DFT results

crystal; symmetry; system; theory; remark; result
Ni2Ga; I4/mcm; at 8 GPa; r²SCAN-L; -; density of states within about 0.2 eV of the Fermi level 0.707 states/eV per atom
intermetallic YScAg2; Fm-3m, no. 225; -; HSE; without LO-TO splitting; top optical phonon 182 cm⁻¹
intermetallic Au3Ag2In; P-6m2, no. 187; applied [11-20]–[0001] shear of +2.25%; GGA-PBEsol; without LO-TO splitting; top optical phonon 168 cm⁻¹
Ga2ZnSTe3; P1, no. 1; -; PBEsol+D3(BJ); -; hole mass (harmonic mean over directions) 0.231 m_e
intermetallic ScPtNiZn; F222, no. 22; -; HSE; -; volume 14.7 Å³ per atom
intermetallic WAl5; R32, no. 155; uniaxial [1-100] strain of +2.4%; EAM (force field); doubtful: it relaxed to a cell whose proportions differ from the given one's by over 8%; lowest optical phonon at the zone centre (negative if imaginary) 61.11 cm⁻¹
Au2Br3Cl; Pm, no. 6; at a pressure of 8 GPa; BEEF-vdW; -; density of states within about 0.2 eV of the Fermi level 0.526 states/eV per atom
calcium platinum phosphide (CaPtP); P63/mmc, no. 194; -; GGA-PBEsol; -; "density of states within about 0.2 eV of the Fermi level 0.490 states/eV per atom; shear modulus (Hill average) 39.14 GPa; Young's modulus (Hill average) 104.0 GPa; elastic constant C11 212.9 GPa; elastic constant C12 140.9 GPa; elastic constant C13 49.22 GPa"
intermetallic Hg2PdCu3; P-3m1, no. 164; -; GGA-PBEsol; -; "density of states within about 0.4 eV of the Fermi level 0.314 states/eV per atom; highest zone-centre vibration of the computed cell 182.5 cm⁻¹; energy of mixing from PdCu and HgCu in the Pm-3m structure -40.21 meV/atom"
silver iron iodide (AgFeI4); I-4, no. 82; -; TASK; not the ground state; largest spin moment on one atom 3.872 μB
Cd5Se3Te2; Imm2, no. 44; +0.8% (010) biaxial strain; r²SCAN; without LO-TO splitting; top optical phonon 187 cm⁻¹
AlB3Sb4; R3m; -; GGA-PBEsol; -; density of states within about 0.2 eV of the Fermi level 0.149 states/eV per atom